Calculated properties

| Crystal | Symmetry | System | Theory | Remark | Result |
|---|---|---|---|---|---|
| CuCd2InS4 | I-42m, #121 | V(In)× center | r2SCAN meta-GGA | unsure | change of the net moment by a vacancy 0.00 μB |
| enargite-type Cu3PS4 | - | - | a fit to the RPA's screening (on r2SCAN's bands) | - | inverse range of the screening 1.32 Å⁻¹ |
| Nb6Zn7 | R-3m, #166 | (20-25) surface | r2SCAN meta-GGA | - | work function 4.2 eV |
| Ga5As3Te3 | Cm, #8 | - | HSE06 hybrid DFT | - | energy of formation -0.4 eV/atom |
| MoGaGe | P3_212, #153 | (10-10) surface | r2SCAN meta-GGA | - | surface energy 1.7 J/m2 |
| ZnBeSi2N4 | Pc, #7 | - | r2SCAN, averaged at 300 K, over all directions | - | mean hole mass 1.42 mₑ |
| YPd2Al | P6_3/mmc, #194 | - | r2SCAN meta-GGA | - | volume 19 Å³/atom |
| MgPtCd | P6_3/mmc, #194 | (21-31) surface | r2SCAN meta-GGA | - | surface energy 1.1 J/m2 |